| Crystal | Space group | Theory | Result |
|---|---|---|---|
| Ca3O5Ti | No. 2 | r²SCAN | calculated minimum direct band gap 3.45 eV |
| Al3CoPa2 | No. 194 | r²SCAN | largest site-resolved magnetic moment 1.14 μ_B; μ_0M_s 0.00 T; abs((N_↑ − N_↓)/(N_↑ + N_↓)) at E_F 46 %; energy of the lowest non-ferromagnetic order relative to the ferromagnetic state 11 meV per magnetic atom |